1. (010) C3CrTaZr surface (space group Imm2), film 6.7 angstroms in thickness: DFT (PBEsol) average DOS within approximately ±0.2 eV of the Fermi level 0.537 states/eV per atom, spin polarization ratio near the Fermi energy 47.51 %, maximum spin magnetic moment on a single atom 1.649 μ_B
2. TaNbInC (space group P-6m2), neutral Ta interstitial, 32-atom cell: hybrid DFT (HSE06) average DOS within approximately ±0.4 eV of the Fermi level 0.329 states/eV per atom